DFT results

Q: What does ωB97M-V/C-PCM//B3LYP-D4 give for the aqueous oxidation of the Ge-Si bond of Ge(OSiH3)(SiH3)2-SiH3 (a cluster model of SiGe under its native oxide) by HO2⁻ (3 further explicit waters, etchant at 1 mol/L, multistep oxidation) (remark: this method missed its lab check; the change with temperature is unreliable; ωB97M-V's barriers for Ge and SiGe are far above those from measured etch rates)?
A: The per-bond log10 TST rate (rate in s⁻¹) for 1 M etchant at T = 80 °C is 7.5.

Task: estimate the PBE0-D3(BJ)/SMD//B3LYP-D4 result for F⁻-induced Si–O bond scission in the SiO2 model cluster Si(OH)3-OSiH3 in water (1 further explicit water, etchant at 1 mol/L, associative path) (remark: this method missed its lab check; the change with temperature is unreliable; with so few waters the separated reactants lie too high, so the etchant seems too reactive).
Answer: per-bond log10 TST rate (rate in s⁻¹) for 1 M etchant at T = 80 °C 6.3

Q: What does LC-ωPBE-D3(BJ)/SMD//B3LYP-D4 give for aqueous Ge-O scission with HF as the etching species (GeCl3-OGeH3 cluster for GeO2) (extra explicit waters: 3, etchant: 1 M, mechanism: associative) (remark: this method missed its lab check; the change with temperature is unreliable)?
A: The per-bond log10 TST rate (rate in s⁻¹) for 1 M etchant at T = 80 °C is 4.1.

Q: What does LC-ωPBE-D3(BJ)/SMD//B3LYP-D4 give for the aqueous oxidation of the Si-Si bond of SiH(OSiH3)2-SiH3 (a cluster model of silicon's native oxide) by HO2⁻ (3 more waters included explicitly, 1 mol dm⁻³ etchant, oxidation proceeds stepwise) (remark: this method missed its lab check; the change with temperature is unreliable)?
A: The per-bond log10 TST rate (rate in s⁻¹) for 1 M etchant at T = 80 °C is 3.9.

Task: estimate the DLPNO-CCSD(T)/CBS//B3LYP-D4 plus ωB97M-V/SMD solvation result for Ge–O scission in GeH3-OH by HCl(aq) (3 additional explicit water molecules, 1 M preassociated etchant, associative pathway) (remark: this method missed its lab check; the change with temperature is unreliable).
Answer: log10(k_Eyring/s⁻¹) per bond at 80 °C with 1 mol/L pre-associated etchant 6.9

Q: What does r2SCAN-D4/SMD//B3LYP-D4 give for Si–O bond scission in aqueous Si(OSiH3)(OH)F-OSiH3, a molecular model of SiO2, by H2O with the aid of H3PO4 (extra explicit waters: 3, etchant: 1 M, mechanism: associative) (remark: this method missed its lab check; the change with temperature is unreliable)?
A: The per-bond log10 TST rate (rate in s⁻¹) for 1 M etchant at T = 80 °C is 2.3 and the per-bond log10 TST rate (rate in s⁻¹) for 1 M etchant at T = 160 °C is 2.2.

Q: What does DLPNO-CCSD(T)/CBS//B3LYP-D4 plus ωB97M-V/SMD solvation give for F⁻-induced Ge–Si bond scission in the SiGe model cluster Ge(SiH3)(OH)2-SiH3 in water (no further explicit waters, etchant at 1 mol/L, associative path) (remark: this method missed its lab check; the change with temperature is unreliable; with so few waters the separated reactants lie too high, so the etchant seems too reactive; ωB97M-V's barriers for Ge and SiGe are far above those from measured etch rates)?
A: The per-bond log10 TST rate (rate in s⁻¹) for 1 M etchant at T = 80 °C is 1.4.

Task: estimate the r2SCAN-D4/SMD//B3LYP-D4 result for H3O⁺-mediated Ge–Si bond hydrolysis in GeH2(SiH3)–SiH3 (SiGe cluster model) in aqueous solution (with 3 extra water molecules treated explicitly, 1 mol L⁻¹ etchant, direct pathway involving no adduct) (remark: this method missed its lab check; the change with temperature is unreliable; ωB97M-V's barriers for Ge and SiGe are far above those from measured etch rates).
Answer: per-bond log10 TST rate (rate in s⁻¹) for 1 M etchant at T = 80 °C -16.8 and per-bond log10 TST rate (rate in s⁻¹) for 1 M etchant at T = 160 °C -12.9

Task: estimate the ωB97M-V/C-PCM//B3LYP-D4 result for the aqueous cleavage of the Ge-Ge bond of GeH2(GeH3)-GeH3 (a cluster model of germanium) by acid hydrolysis with H3O⁺ (with 3 extra water molecules treated explicitly, 1 mol L⁻¹ etchant, direct pathway involving no adduct) (remark: this method missed its lab check; the change with temperature is unreliable; ωB97M-V's barriers for Ge and SiGe are far above those from measured etch rates).
Answer: per-bond log10 TST rate (rate in s⁻¹) for 1 M etchant at T = 80 °C -19.1 and per-bond log10 TST rate (rate in s⁻¹) for 1 M etchant at T = 160 °C -14.9

Task: estimate the PBE0-D3(BJ)/SMD//B3LYP-D4 result for Al(OH)2(H2O)–SbH2 + H2O (aqueous Al–Sb cleavage, AlSb cluster model) (3 extra explicit H2O, pure water, hydrolysis reaction) (remark: this method missed its lab check; the change with temperature is unreliable; the metal has fewer neighbors than in many solids, so may react far more easily than its film; the metal may hold too few waters; ωB97M-V's barriers on metals are below measured ones).
Answer: log10 of the pseudo-first-order Eyring rate constant per bond in s⁻¹ at 80 °C in pure water 8.7 and log10 of the pseudo-first-order Eyring rate constant per bond in s⁻¹ at 160 °C in pure water 9.0

Task: estimate the LC-ωPBE-D3(BJ)/SMD//B3LYP-D4 result for the aqueous cleavage of the Ti-N bond of Ti(NH2)3-NHTi(NH2)3 (a cluster model of a nitrogen-rich nitride of Ti) by F⁻ (3 further explicit waters, etchant at 1 mol/L, a path on which the metal first binds the new group) (remark: this method missed its lab check; the change with temperature is unreliable; rough, as its top isn't a saddle; the metal has fewer neighbors than in many solids, so may react far more easily than its film; the metal may hold too few waters; ωB97M-V's barriers on metals are below measured ones; forms with a further bridge, which can be much lower, were left out).
Answer: per-bond log10 TST rate (rate in s⁻¹) for 1 M etchant at T = 80 °C 7.0

Q: What does LC-ωPBE-D3(BJ)/SMD//B3LYP-D4 give for the aqueous cleavage of the B-N bond of B(OH)2-NHB(NH2)2 (a cluster model of boron nitride) by water (3 additional explicit water molecules, pure water, associative mechanism) (remark: this method missed its lab check; the change with temperature is unreliable)?
A: The log10 of the pseudo-first-order Eyring rate constant per bond in s⁻¹ at 80 °C in pure water is -0.8 and the log10 of the pseudo-first-order Eyring rate constant per bond in s⁻¹ at 160 °C in pure water is -0.1.

Q: What does DLPNO-CCSD(T)/CBS//B3LYP-D4 plus ωB97M-V/SMD solvation give for the HF-mediated hydrolysis of the Si–F bond on halogen-etched silicon in aqueous media (cluster model: SiH(SiH3)2–F) (with 3 extra water molecules treated explicitly, 1 mol L⁻¹ etchant, direct pathway involving no adduct) (remark: this method missed its lab check; the change with temperature is unreliable)?
A: The per-bond log10 TST rate (rate in s⁻¹) for 1 M etchant at T = 80 °C is -1.5.

Q: What does LC-ωPBE-D3(BJ)/SMD//B3LYP-D4 give for the hydrolytic cleavage of the Si-Si bond of Si(OH)3-SiH3 in liquid water (cluster model for Si) (4 additional explicit water molecules, pure water, associative mechanism) (remark: this method missed its lab check; the change with temperature is unreliable)?
A: The log10 of the pseudo-first-order Eyring rate constant per bond in s⁻¹ at 80 °C in pure water is -4.4 and the log10 of the pseudo-first-order Eyring rate constant per bond in s⁻¹ at 160 °C in pure water is -3.0.

Q: What does ωB97M-V/C-PCM//B3LYP-D4 give for the Ge–H bond-breaking reaction of GeH3-H with water in the aqueous phase (direct reaction in pure water with 3 more waters included explicitly, no intermediate adduct) (remark: this method missed its lab check; the change with temperature is unreliable; ωB97M-V's barriers for Ge and SiGe are far above those from measured etch rates)?
A: The log10 of the pseudo-first-order Eyring rate constant per bond in s⁻¹ at 80 °C in pure water is -17.4 and the log10 of the pseudo-first-order Eyring rate constant per bond in s⁻¹ at 160 °C in pure water is -13.1.

Task: estimate the PBE0-D3(BJ)/SMD//B3LYP-D4 result for aqueous Si-N bond scission in Si(NHSiH3)2F-NHSiH3 (a cluster representing silicon nitride) by H3PO4 in the presence of H3O⁺ (3 additional explicit water molecules, 1 M preassociated etchant, associative pathway) (remark: this method missed its lab check; the change with temperature is unreliable; ωB97M-V's Si-N barriers are far below those from measured etch rates).
Answer: log10(k_Eyring/s⁻¹) per bond at 80 °C with 1 mol/L pre-associated etchant 8.1 and log10(k_Eyring/s⁻¹) per bond at 160 °C with 1 mol/L pre-associated etchant 7.2

Q: What does ωB97M-V/C-PCM//B3LYP-D4 give for the attack of aqueous F⁻ on the oxide of SiGe (modeled by the Ge(OH)3-OSiH3 cluster) with rupture of the Ge–O bond (extra explicit waters: 3, etchant: 1 M, mechanism: associative) (remark: this method missed its lab check; the change with temperature is unreliable)?
A: The per-bond log10 TST rate (rate in s⁻¹) for 1 M etchant at T = 80 °C is 4.7.

Task: estimate the ωB97M-V/C-PCM//B3LYP-D4 result for the aqueous oxidation of the Si-Si bond of Si(OH)-Si under the dimer of a nine-atom cage cut from Si(100) and capped with H (a cluster model of silicon) by HO2⁻ (3 more waters included explicitly, 1 mol dm⁻³ etchant, oxidation proceeds stepwise) (remark: this method missed its lab check; the change with temperature is unreliable).
Answer: per-bond log10 TST rate (rate in s⁻¹) for 1 M etchant at T = 80 °C 8.3

Q: What does r2SCAN-D4/SMD//B3LYP-D4 give for the aqueous Si etch reaction in which water assisted by the F⁻ ion splits the Si-Si bond of the model cluster SiH2(SiH3)-SiH3 (with 3 extra water molecules treated explicitly, 1 mol L⁻¹ etchant, direct pathway involving no adduct) (remark: this method missed its lab check; the change with temperature is unreliable; rough, as its top isn't a saddle)?
A: The per-bond log10 TST rate (rate in s⁻¹) for 1 M etchant at T = 80 °C is -5.7.

Task: estimate the PBE0-D3(BJ)/SMD//B3LYP-D4 result for the aqueous cleavage of the Si-H bond of Si(OSiH3)3-H (a cluster model of silicon's native oxide) by water (helped by HF) (extra explicit waters: 3, etchant: 1 M, mechanism: associative) (remark: this method missed its lab check; the change with temperature is unreliable).
Answer: per-bond log10 TST rate (rate in s⁻¹) for 1 M etchant at T = 80 °C -5.1

Q: What does PBE0-D3(BJ)/SMD//B3LYP-D4 give for HF-induced cleavage of the Si–H bond in a Si(OSiH3)3-H cluster representing native silicon oxide in water (extra explicit waters: 3, etchant: 1 M, mechanism: associative) (remark: this method missed its lab check; the change with temperature is unreliable)?
A: The per-bond log10 TST rate (rate in s⁻¹) for 1 M etchant at T = 80 °C is -0.5.

Q: What does r2SCAN-D4/SMD//B3LYP-D4 give for attack of F⁻ in water that cleaves the Si–N bond at the Si(NH2)-NH corner of a Si4(NH)6 cage (a model of silicon nitride with the other corners H-capped) (extra explicit waters: 3, etchant: 1 M, mechanism: associative) (remark: this method missed its lab check; the change with temperature is unreliable; ωB97M-V's Si-N barriers are far below those from measured etch rates)?
A: The per-bond log10 TST rate (rate in s⁻¹) for 1 M etchant at T = 80 °C is 3.6.

Task: estimate the PBE0-D3(BJ)/SMD//B3LYP-D4 result for the aqueous cleavage of the Si-O bond of Si(CH2SiH3)(OH)2-OSiH3 (a cluster model of a low-k film or a silane's monolayer) by HF with H3O⁺ (3 further explicit waters, etchant at 1 mol/L, its parts already together, associative path) (remark: this method missed its lab check; the change with temperature is unreliable).
Answer: log10(k_Eyring/s⁻¹) per bond at 80 °C with 1 mol/L pre-associated etchant -0.2

Task: estimate the r2SCAN-D4/SMD//B3LYP-D4 result for B-O bond cleavage in B(OH)F-OSi(OH)3 (a borosilicate glass cluster model) by F⁻ in aqueous solution (extra explicit waters: 3, etchant: 1 M, mechanism: associative) (remark: this method missed its lab check; the change with temperature is unreliable; rough, as its top isn't a saddle).
Answer: per-bond log10 TST rate (rate in s⁻¹) for 1 M etchant at T = 80 °C -0.4

Q: What does ωB97M-V/C-PCM//B3LYP-D4 give for the attack of F⁻(aq) that cleaves the Ti–O linkage in Ti(OH)3–OSi(OH)3 (a molecular model of titanium silicate) (3 additional explicit waters, etchant concentration 1 mol/L, via initial coordination of the entering group to the metal) (remark: this method missed its lab check; the change with temperature is unreliable; the metal has fewer neighbors than in many solids, so may react far more easily than its film; the metal may hold too few waters; ωB97M-V's barriers on metals are below measured ones; forms with a further bridge, which can be much lower, were left out)?
A: The per-bond log10 TST rate (rate in s⁻¹) for 1 M etchant at T = 80 °C is 6.1.

Q: What does r2SCAN-D4/SMD//B3LYP-D4 give for Si-N acid hydrolysis of Si(OSiH3)2(OH)-NHSiH3 (SiON cluster model) by H3O⁺(aq) (extra explicit waters: 3, etchant: 1 M, mechanism: associative) (remark: this method missed its lab check; the change with temperature is unreliable; ωB97M-V's Si-N barriers are far below those from measured etch rates)?
A: The per-bond log10 TST rate (rate in s⁻¹) for 1 M etchant at T = 80 °C is 3.8 and the per-bond log10 TST rate (rate in s⁻¹) for 1 M etchant at T = 160 °C is 3.6.

Q: What does PBE0-D3(BJ)/SMD//B3LYP-D4 give for the aqueous cleavage of the Ge-Si bond of Ge(SiH3)2(OH)-SiH3 (a cluster model of SiGe) by water (3 further explicit waters, in pure water, direct path with no adduct) (remark: this method missed its lab check; the change with temperature is unreliable; ωB97M-V's barriers for Ge and SiGe are far above those from measured etch rates)?
A: The log10 of the pseudo-first-order Eyring rate constant per bond in s⁻¹ at 80 °C in pure water is -12.1 and the log10 of the pseudo-first-order Eyring rate constant per bond in s⁻¹ at 160 °C in pure water is -9.0.

Task: estimate the LC-ωPBE-D3(BJ)/SMD//B3LYP-D4 result for the aqueous cleavage of the Si-H bond of Si(SiH3)(OH)2-H (a cluster model of silicon) by OH⁻ (3 further explicit waters, etchant at 1 mol/L, associative path) (remark: this method missed its lab check; the change with temperature is unreliable).
Answer: per-bond log10 TST rate (rate in s⁻¹) for 1 M etchant at T = 80 °C 5.0

Q: What does LC-ωPBE-D3(BJ)/SMD//B3LYP-D4 give for aqueous Sc-O scission with H2O2 as the etching species (no O-O cleavage, Sc(OH)2(H2O)-OSc(OH)2(H2O) cluster for Sc2O3) (3 additional explicit waters, etchant concentration 1 mol/L, via initial coordination of the entering group to the metal) (remark: this method missed its lab check; the change with temperature is unreliable; the metal has fewer neighbors than in many solids, so may react far more easily than its film; the metal may hold too few waters; ωB97M-V's barriers on metals are below measured ones; forms with a further bridge, which can be much lower, were left out)?
A: The per-bond log10 TST rate (rate in s⁻¹) for 1 M etchant at T = 80 °C is 6.1.

Q: What does PBE0-D3(BJ)/SMD//B3LYP-D4 give for F⁻-promoted hydrolytic cleavage of the Si–N bond of Si(NH2)2(OH)-NHSiH3 (a cluster representing silicon nitride) in water (extra explicit waters: 3, etchant: 1 M, mechanism: associative) (remark: this method missed its lab check; the change with temperature is unreliable; ωB97M-V's Si-N barriers are far below those from measured etch rates)?
A: The per-bond log10 TST rate (rate in s⁻¹) for 1 M etchant at T = 80 °C is -0.2.

Task: estimate the PBE0-D3(BJ)/SMD//B3LYP-D4 result for the aqueous cleavage of the Si-N bond of Si(OH)2-NH in the ring Si(OH)2NH(SiH2NH) (a cluster model of silicon nitride) by acid hydrolysis with H3O⁺ (3 further explicit waters, etchant at 1 mol/L, associative path) (remark: this method missed its lab check; the change with temperature is unreliable; ωB97M-V's Si-N barriers are far below those from measured etch rates).
Answer: per-bond log10 TST rate (rate in s⁻¹) for 1 M etchant at T = 80 °C 10.1 and per-bond log10 TST rate (rate in s⁻¹) for 1 M etchant at T = 160 °C 9.1

Q: What does PBE0-D3(BJ)/SMD//B3LYP-D4 give for the aqueous cleavage of the Si-N bond of Si(NHSiH3)3-NH2 (a cluster model of silicon nitride) by acid hydrolysis with H3O⁺ (3 further explicit waters, etchant at 1 mol/L, associative path) (remark: this method missed its lab check; the change with temperature is unreliable; ωB97M-V's Si-N barriers are far below those from measured etch rates)?
A: The per-bond log10 TST rate (rate in s⁻¹) for 1 M etchant at T = 80 °C is 7.0 and the per-bond log10 TST rate (rate in s⁻¹) for 1 M etchant at T = 160 °C is 7.2.